Simulation summary

1. HfAl (space group Pnma), (101) surface: r²SCAN surface energy σ 1.93 J/m2